Simulation summary

Within r2SCAN+U, InFeF6 (R-3, rhombohedral) is found to have a crystal density of 4.34 g/cm^3 and an energy relative to the most stable decomposition products of 7 meV atom⁻¹.

Within DFT-r2SCAN, PbSb2O6-type CaSb2O6 (P-31m) is found to have a crystal density of 5.23 g/cm^3, an energy relative to the most stable decomposition products of -78 meV atom⁻¹ and a cohesive energy of 4.76 eV/atom.

CuFe5Hf6 (Immm, orthorhombic) was studied in DFT-r2SCAN, where its crystal density equals 12.48 g/cm^3, its energy relative to the most stable decomposition products equals 78 meV atom⁻¹, its cohesive energy equals 5.57 eV/atom and its N(EF) equals 0.43 per eV per atom.

Within r2SCAN+rVV10, Y2PbTe (I41/amd) is found to have a crystal density of 7.09 g/cm^3, an energy relative to the most stable decomposition products of -25 meV atom⁻¹, a cohesive energy of 4.80 eV/atom and a N(EF) of 0.14 per eV per atom.

Within DFT-r2SCAN, In8Na (I4/mmm, tetragonal) is found to have a crystal density of 6.67 g/cm^3, a cohesive energy of 2.32 eV/atom and a N(EF) of 0.40 per eV per atom.

Within DFT-r2SCAN, GdGaSn2 (Cmcm) is found to have a crystal density of 7.56 g/cm^3, an energy relative to the most stable decomposition products of 118 meV atom⁻¹, a cohesive energy of 3.74 eV/atom and a N(EF) of 0.45 per eV per atom.

Within DFT-r2SCAN, V5SiC2 (Cmcm, orthorhombic) is found to have a crystal density of 5.69 g/cm^3, an energy relative to the most stable decomposition products of 29 meV atom⁻¹, a cohesive energy of 6.00 eV/atom and a N(EF) of 0.45 per eV per atom.

Measurements on RuAsTe (P21/c) find a density of 8.58 g/cm³ (arsenopyrite type, 298 K, X-ray density). Within DFT-r2SCAN, RuAsTe (P21/c, monoclinic) is found to have a crystal density of 8.44 g/cm^3, an energy relative to the most stable decomposition products of -51 meV atom⁻¹ and a cohesive energy of 4.28 eV/atom.

Within DFT-r2SCAN, CrGe (P213, cubic) is found to have a crystal density of 7.06 g/cm^3, an energy relative to the most stable decomposition products of 69 meV atom⁻¹, a cohesive energy of 3.62 eV/atom and a N(EF) of 0.36 per eV per atom.

Within r2SCAN+U, GeV3O9 (Cc, monoclinic) is found to have a crystal density of 3.24 g/cm^3 and an energy relative to the most stable decomposition products of 56 meV atom⁻¹.

K6Si2OS6 (P21/c) was studied in DFT-r2SCAN, where its crystal density equals 2.09 g/cm^3, its energy relative to the most stable decomposition products equals -4 meV atom⁻¹ and its cohesive energy equals 3.88 eV/atom.

Experimentally, V2O5 (Pmmn) has a density of 3.36 g/cm³ (293 K). Experimentally, V2O5 (orthorhombic, Pmmn) has a cohesive energy of 3802 kJ/mol, or 5.629 eV per atom (atomization energy at 0 K). Within r2SCAN+rVV10, β-V2O5 is found to have a crystal density of 3.87 g/cm^3, an energy relative to the most stable decomposition products of 16 meV atom⁻¹ and a cohesive energy of 5.94 eV/atom.

Within r2SCAN+rVV10, Ag2RbCl3 (Cmcm, orthorhombic) is found to have a crystal density of 4.06 g/cm^3, an energy relative to the most stable decomposition products of 62 meV atom⁻¹ and a cohesive energy of 3.00 eV/atom.

CuZn2InSe4 (I-42m) was studied in DFT-r2SCAN, where its crystal density equals 5.49 g/cm^3, its energy relative to the most stable decomposition products equals 5 meV atom⁻¹ and its cohesive energy equals 3.12 eV/atom.

Within DFT-r2SCAN, CaIr3Ga2 (P6/mmm) is found to have a crystal density of 12.16 g/cm^3, a cohesive energy of 5.41 eV/atom and a N(EF) of 0.597 per eV per atom.

Within r2SCAN+rVV10, TiBi2O5 (Cmc21, orthorhombic) is found to have a crystal density of 7.54 g/cm^3, an energy relative to the most stable decomposition products of 32 meV atom⁻¹ and a cohesive energy of 5.13 eV/atom.